Formula	Case	Method	Remark	Dissociation energy at 0 K [eV]
the gas-phase dissociation MoClBr3⁺ → MoBr3 + Cl⁺	-	ωB97M-V//ωB97X-D3(BJ)	not checked against measurements	7.62
gas-phase reaction ScFCl₂⁻ → ScFCl⁻ + Cl	-	ωB97M-V//ωB97X-D3(BJ)	not checked against measurements	5.54
gas-phase dissociation TiMeCl2⁻ → TiMeCl⁻ + Cl	-	ωB97M-V//ωB97X-D3(BJ)	not checked against measurements; a ground state's spin is unsure	5.37
gas-phase dissociation Ru(PhEt)(chd)⁺ → Ru(PhEt)⁺ + chd	PhEt: ethylbenzene, chd: 1,3-cyclohexadiene	ωB97M-V//ωB97X-D3(BJ)	not checked against measurements	3.37
gas-phase fragmentation of the RuH₂(CO)₂⁻ anion to H⁻ and neutral RuH(CO)₂	-	ωB97M-V//ωB97X-D3(BJ)	not checked against measurements	3.54
the gas-phase dissociation Al(CH2Ph)Cl2⁻ → AlCl2⁻ + CH2Ph	-	ωB97M-V//ωB97X-D3(BJ)	not checked against measurements	1.61
gas-phase H-loss channel [SiH₃(NSi₂H₆)]⁺ → [SiH₂(NSi₂H₆)]⁺ + H	-	ωB97M-V//ωB97X-D3(BJ)	not checked against measurements	1.26
gas-phase reaction MoF₅⁻ → MoF₄⁻ + F	-	ωB97M-V//ωB97X-D3(BJ)	not checked against measurements	4.85
the gas-phase dissociation SiCl2(NMe3)⁺ → SiCl(NMe3)⁺ + Cl	-	ωB97M-V//ωB97X-D3(BJ)	not checked against measurements	2.82
gas-phase dissociation GeF4(NH3)⁺ (in loosely held pieces) → GeF4⁺ + NH3	-	ωB97M-V//ωB97X-D3(BJ)	not checked against measurements	4.98
the gas-phase dissociation Hf(SiH3)(OMe)3⁺ → Hf(OMe)3⁺ + SiH3	-	ωB97M-V//ωB97X-D3(BJ)	not checked against measurements	0.92
the gas-phase dissociation HCOCl⁻ (in loosely held pieces) → ClCO + H⁻	-	ωB97M-V//ωB97X-D3(BJ)	not checked against measurements	3.76
gas-phase dissociation Pt(CO)2(NCMe)⁻ (in loosely held pieces) → Pt(CO)2⁻ + MeCN	NCMe: acetonitrile	ωB97M-V//ωB97X-D3(BJ)	not checked against measurements	0.47
neutral loss of BI₂ from rearranged gaseous BFI₂⁺ yielding F⁺	-	ωB97M-V//ωB97X-D3(BJ)	not checked against measurements	14.85
gas-phase dissociation InMe2(CH2Ph)⁺ → InMe2 + CH2Ph⁺	-	ωB97M-V//ωB97X-D3(BJ)	not checked against measurements	2.45
gas-phase H-loss channel [CH₄]⁺ → [CH₃]⁺ + H	-	ωB97M-V//ωB97X-D3(BJ)	not checked against measurements	1.72
gas-phase reaction MoCl₅⁻ → MoCl₄⁻ + Cl	-	ωB97M-V//ωB97X-D3(BJ)	not checked against measurements	3.15
the gas-phase dissociation CoMe(CO)3⁺ → CoMe(CO)2⁺ + CO	-	ωB97M-V//ωB97X-D3(BJ)	not checked against measurements; far from the other functionals; the double hybrid and the other functionals disagree; a ground state's spin is unsure	1.25
reaction WF(OH)⁺(g) → W(OH)(g) + F⁺(g)	-	ωB97M-V//ωB97X-D3(BJ)	not checked against measurements; a ground state's spin is unsure	15.96
gas-phase dissociation Ga(OEt)2⁺ → Ga(OEt)⁺ + OEt	-	ωB97M-V//ωB97X-D3(BJ)	not checked against measurements; unsure, as CCSD(T) disagrees; a structure keeps a stray imaginary mode	3.21
gas-phase dissociation GaH3(OMe2)⁻ (in loosely held pieces) → GaH3⁻ + Me2O	-	ωB97M-V//ωB97X-D3(BJ)	not checked against measurements; the ion is at best metastable; a dipole-bound anion wouldn't show in this basis	0.21
the gas-phase dissociation Si(O)H2⁻ → Si(O)H⁻ + H	-	ωB97M-V//ωB97X-D3(BJ)	not checked against measurements	2.20
the gas-phase dissociation Zr(NMe2)2(OH)⁻ → Zr(NMe2)(OH)⁻ + NMe2	-	ωB97M-V//ωB97X-D3(BJ)	not checked against measurements	3.59
loss of neutral CO from PtCl₂(CO)⁻ to form PtCl₂⁻ in the gas phase	-	ωB97M-V//ωB97X-D3(BJ)	not checked against measurements	1.05
gas-phase fragmentation of the WOI⁻ anion to I⁻ and neutral WO	-	ωB97M-V//ωB97X-D3(BJ)	not checked against measurements; a ground state's spin is unsure	2.02
gas-phase dissociation Mo(NtBu)2H2⁻ → Mo(NtBu)2H⁻ + H	-	ωB97M-V//ωB97X-D3(BJ)	not checked against measurements; a ground state's spin is unsure	3.06
gas-phase dissociation Ru(CO)3(PMe3)⁺ → Ru(CO)3 + PMe3⁺	-	ωB97M-V//ωB97X-D3(BJ)	not checked against measurements	3.59
gas-phase fragmentation of the MoCl₂Br₂⁻ anion to Cl⁻ and neutral MoClBr₂	-	ωB97M-V//ωB97X-D3(BJ)	not checked against measurements	2.76
gas-phase dissociation VO(OiPr)3⁻ → VO(OiPr)2 + OiPr⁻	-	ωB97M-V//ωB97X-D3(BJ)	not checked against measurements	3.51
the gas-phase dissociation CFClI⁺ → CFI⁺ + Cl	-	ωB97M-V//ωB97X-D3(BJ)	not checked against measurements	4.21
gas-phase dissociation TaCl(NMe2)⁻ → Ta(NMe2)⁻ + Cl	-	ωB97M-V//ωB97X-D3(BJ)	not checked against measurements; a ground state's spin is unsure	5.61
gas-phase dissociation Ir(PMe3)⁺ → Ir + PMe3⁺	-	ωB97M-V//ωB97X-D3(BJ)	not checked against measurements; unsure, as CCSD(T) disagrees; includes a large, rough spin-orbit shift	3.80